Calculations on CaCuAs2 (space group Pnma) with r2SCAN yield a Fermi-surface variation of the superconducting energy gap Δ calculated with r2SCAN of 56 %, a coherence length ξ of the defect-free superconductor calculated with the r2SCAN functional of 252 nm, a clean-limit London penetration depth (r2SCAN) of 75 nm, a λ⟨ω²⟩ (r2SCAN) of 130 meV² and a r2SCAN logarithmically averaged phonon energy ħω_log of 12.5 meV.

With r2SCAN, intrinsic part, bands filled at 300 K, we obtain for Hf4C3O (space group Cmmm) a SHC for spin along the spin-current direction (r2SCAN) of 127 ħ/e S/cm and a spin-Hall conductivity (SHC) at the r²SCAN level of -152 ħ/e S/cm.

Calculations on the (0001) surface of Y4P3 (space group R-3m) with r2SCAN yield a specific surface energy of 0.98 J/m2.

With r2SCAN, we obtain for the (105) surface of HfTa4Re5 (space group P4/mmm) a specific surface energy of 3.31 J/m2.

Calculations on Sc4AsTe3 (space group Cmmm) with the bands' velocities (r2SCAN, with PBEsol's spin-orbit correction) yield a bare plasma frequency from the r2SCAN functional, after any correction for spin-orbit effects of 2.94 eV.

Calculations on CuAlSnS4 (space group Imma) with r2SCAN+rVV10 yield a bulk modulus K of 91 GPa.

With Boltzmann equation in r2SCAN, we obtain for ordered Cd0.8Zn0.2O (space group Cmc2_1) (temperature: 600) a mean fractional phonon linewidth at T = 600 K from r²SCAN Boltzmann transport calculations of 4.17 %.

With r2SCAN, we obtain for the (101) face of Sc2B3C2 (space group Cmmm) an E_vac − E_F of 3.33 eV.

Calculations on the (310) surface of Fe3Al8 (space group C2/c) with r2SCAN+rVV10 yield an E_vac − E_F of 4.23 eV.

With r2SCAN, we obtain for Fe2TiSi (space group Fm-3m) a lattice thermal conductivity along the most conductive direction at 300 K (BTE, r2SCAN) of 78.45 W m⁻¹ K⁻¹.

With r2SCANh, we obtain for CsSbTeO6 (space group Imma) a formation energy per atom of -1.52 eV/atom.

With r2SCAN, we obtain for La3Cu2Ge4 (space group P-62m) a max. atomic moment of 0.10 μ_B, a volume magnetization μ_0M of 0.05 T, a Fermi-level spin polarization magnitude of 50 % and a ferromagnetic stabilization energy relative to the lowest competing magnetic order of 20 meV per magnetic atom.